Calculated properties

| Compound | Space group | Functional | Remark | Magnetic moment [μB per atom] |
|---|---|---|---|---|
| lanthanum thorium germanide La2Th3Ge5 | R-3m | DFT (r2SCAN) | - | 0.0 |
| SrB2C2 | P4/mbm | DFT (r2SCAN) | - | 0.0 |
| AcCo2Si2 | I4/mmm | DFT (r2SCAN) | the magnetic order is undecided | 0.0 |
| hexagonal YGaO3 | P63cm | r2SCAN+rVV10 | - | 0.0 |
| KPtGa6 | P4/nmm | DFT (r2SCAN) | - | 0.0 |
| lutetium copper molybdenum oxide LuCuMo2O8 | I-4 | DFT (r2SCAN) | - | 0.0 |
| intermetallic Co3Cu5In16 | P4/mmm | DFT (r2SCAN) | - | 0.0 |
| Se6S | C2 | hybrid DFT (HSE06) | - | 0.0 |